SCAN gives PbHgS₂ in R3m (remark: doubtful: it includes the strain energy of another functional's geometry) an E_f of -0.25 eV per atom.